Calculated properties

the reaction CH3C(C)CHC* + O* → CH2C(C)CHC* + OH* on Ru(0001) | optB88-vdW//rev-vdW-DF2 (remark: not checked against measurements) | reaction energy for separately adsorbed reactants and products: 0.71 eV
the reaction CHCHCHCHCHCH* → CHCHCHCH* + C2H2* on Mo(110) | rev-vdW-DF2 (remark: not checked against measurements) | reaction energy for separately adsorbed reactants and products: -1.05 eV
amorphous SiO2 with 4.1 OH/nm², reaction O-H* + HfCp(NMe2)3 → O-Hf(C5H5)(NMe2)2* + HNMe2 (HfCp(NMe2)3 = (cyclopentadienyl)tris(dimethylamido)hafnium), in-plane cell area 1.45 nm² | optB88-vdW//r²SCAN+rVV10 (remark: not checked against measurements; one patch of a glass that a learned potential made; the slab has a lower form) | energy of the adsorbed products relative to the separated reactants: -2.23 eV | reaction energy to the fully separated products, referenced to the separated reactants: -1.95 eV | desorption energy E_des of the gas-phase product: 0.28 eV
Si(100)-(2×1), with one H on each dimer atom, reaction PH2(tBu) → PH(tBu)* + H* (opening one of the surface's Si-Si bonds; PH2(tBu) = (tert-butyl)phosphine), 1.18 nm² cell | ωB97M-V//r²SCAN+rVV10 (remark: not checked against measurements) | energy of the adsorbed products relative to the separated reactants: -0.61 eV